compound  space group  case  theory  remark  result
monoclinic Y3Ag2Si4  C2/m  (010) facet, d_slab = 8.4 Å  HSE12s+SOC  doubtful: it includes the strain energy of another functional's geometry  surface energy σ 1.24 J m⁻²
triclinic Hg2Zn5Se2Te5  P1  Hg-site Ga (GaHg) (next to 4 Te), 1-in-4 replacement  PBEsol  -  theoretical largest energy gap near the Fermi level 0.274 eV; theoretical gap between the highest occupied and lowest unoccupied levels 0.000 eV
rhombohedral ordered CdS0.5Te0.5  R3m  -  r2SCAN  -  unit cell dimension a 4.394 Å; cell parameter along the c axis 21.62 Å; volumetric mass density 5.299 g/cm3; nearest-neighbor distance averaged over all atoms 2.623 Å; separation of the closest pair of atoms 2.540 Å
rhombohedral Ba2Pt2Al  R-3m  (10-10) facet, d_slab = 6.3 Å  HSE06  doubtful: it includes the strain energy of another functional's geometry  surface energy σ 0.73 J m⁻²
tetragonal ordered Hf0.2Zr0.8C  I4/mmm  -  PBEsol  without LO-TO splitting  highest-frequency Γ mode without LO–TO splitting 597 cm⁻¹
tetragonal Ti4NiGe3  I4/mcm  (101) facet, d_slab = 11.0 Å  HISS  -  D(E) averaged from about 0.2 eV below to about 0.2 eV above EF 0.240 states/eV per atom; DOS spin polarization near EF 28.00 %; max. atomic spin moment ms 1.375 μ_B
monoclinic ordered CdS0.75Se0.25  C2/m  (010) facet, d_slab = 5.8 Å  BEEF-vdW  -  D(E) averaged from about 0.2 eV below to about 0.2 eV above EF 0.347 states/eV per atom
monoclinic Nb6Si5  C2/c  -  HSEsol  -  D(E) averaged from about 0.4 eV below to about 0.4 eV above EF 0.412 states/eV per atom